First-principles data

formula  space group  case  method  remark  barrier to splitting gaseous CH4 in RPBE [eV]  transition-state energy for splitting CH4 in RPBE [eV]  energy of CH4's fragments side by side in RPBE [eV]
La₅Tl₃  I4/mcm  (1 0 1)-oriented surface  RPBE  on (101), next to La  0.93  0.93  -0.28